Calculated properties

| Compound | Space group | Case | Method | Remark | Surface energy σ [J m-2] |
|---|---|---|---|---|---|
| CuSbS2 | C2/c | (102) surface | r2SCAN+rVV10 | - | 0.36 |
| (101̄4) rhombohedral B₈AsP surface | R3m, rhombohedral | - | r2SCAN+rVV10 | may be polar | 2.38 |